First-principles data

Q: What does r2SCAN on r2SCAN+rVV10 geometries give for a free-standing (100) film of 6 cation layers cut from polar orthorhombic (Pca21) Hf0.5Zr0.5O2 (polar axis c, Hf and Zr in alternate planes, 1×2 cell, bare, doped with 2 Dy for Hf and 1 O vacancy per 51 Å² cell, dopants in the second cation layer at the face with the lower vacuum level before doping) (remark: the same calculation in r2SCAN+rVV10 missed its lab check; the doped film is only metastable; the doped film is only metastable with the dopants in the middle; includes a rearrangement of a face with the dopants in the middle)?
A: The Dy dopant segregation energy referenced to the mid-film position, negative for favorable segregation is -0.040 eV per Dy.

Task: estimate the PBEsol on r2SCAN+rVV10 geometries result for an unsupported 6-cation-layer HfO₂ (1̄11) slab cleaved from the monoclinic P21/c phase (clean surfaces, 2 Dy substituting for Hf and 1 O vacancy per 44 Å² cell, dopants in the subsurface (second) cation layer) (remark: the same calculation in r2SCAN+rVV10 missed its lab check; includes a move of the O vacancy to the surface).
Answer: Dy dopant segregation energy referenced to the mid-film position, negative for favorable segregation -0.488 eV per Dy